Calculated properties

PBEsol run on alpha-tin telluride finished: B0 = 47 GPa [experimental value: SnTe (rock-salt, Fm-3m): bulk modulus = 42 GPa]